compound, space group, case, functional, remark, result
shorted MIM capacitor with a wurtzite Al₀.₆₇Sc₀.₃₃N(0001) dielectric and Pt(111) electrodes, -, "8 cation planes thick, ordered alloy with zigzag chains of the rarer cation, fcc Pt strained to fit the film, abrupt single-domain model, with Si in place of all the outermost cations at its top interface", r2SCAN+rVV10, "not checked against measurements; an electrode reconstructed; such voltages were far off in lab checks, mostly with the wrong sign", Vbi at D = 0 (top electron barrier minus bottom) 0.18 V
gas-phase dissociation Mo(EtCp)2H2 → Mo(EtCp)H2 + EtCp, -, -, r2SCAN-D4//ωB97X-D3(BJ), not checked against measurements, 0 K bond dissociation energy 4.72 eV
the reaction CH3CHCHC* → CH3CCHC* + H* on Al/Ir-terminated IrAl(110), -, -, r2SCAN+rVV10//rev-vdW-DF2, not checked against measurements, "energy change of the surface reaction, each species adsorbed on its own 0.03 eV"
amorphous HfO₂ surface bearing 6.7 OH groups per nm², -, "reaction SiMe2(tBu)(NMe2) → SiMe2(tBu)* + NMe2* (with further changes of bonds; SiMe2(tBu)(NMe2) = (tert-butyl)(dimethylamino)dimethylsilane), surface cell area 1.19 nm²", r2SCAN+rVV10, this method missed its lab check on barriers; a lower path may exist; one patch of a glass that a learned potential made, activation barrier relative to the adsorbed state 2.02 eV; ΔETS (vs. separated reactants) 0.83 eV
gas-phase ion-pair process e⁻ + Ge(SH)₄ → Ge(SH)₃⁺ + SH⁻ + e⁻, -, -, CCSD(T)//ωB97X-D3(BJ), not checked against measurements, thermochemical reaction threshold ΔE(0 K) 7.85 eV
Ru(EtCp)2 adsorbed on α-cristobalite SiO2(101) with 2.4 OSiMe3 and 2.4 OH per nm², -, "undissociated, 0.61 molecules/nm²", ωB97M-V//r2SCAN+rVV10, not checked against measurements; one of several forms of this termination, adsorption energy E_ads (negative = exothermic) -0.75 eV
SiC, F-43m, "Sc on Si's site at the intrinsic stacking fault on (111), charge -1", r2SCAN (VASP), -, scandium Bader net charge at the nearest site to the fault plane 1.7 e; minimum Sc–C separation for the site nearest the fault plane 2.111 Å; off-site shift Δr(Sc) at the site closest to the fault 0.08 Å; Bader charge of Sc far from the fault 1.7 e; minimum Sc–C distance far from the fault plane 2.103 Å; off-site shift Δr(Sc) at a site remote from the fault 0.01 Å
amorphous Si3N4 with 4.3 NH2 and 4.3 NH per nm², -, "tricarbonyl(1,3-cyclohexadiene)ruthenium adsorbed, 1.16 nm² cell", transition-state theory on rev-vdW-DF2//r2SCAN+rVV10, not checked against measurements; one patch of a glass that a learned potential made; the slab has a lower form, kB T² d ln k_des/dT for molecular desorption at 250 °C 0.58 eV; log10(k_des/s⁻¹) for molecular desorption at 150 °C 10.8; log10(k_des/s⁻¹) for molecular desorption at 250 °C 12.2; log10(k_des/s⁻¹) for molecular desorption at 350 °C 13.0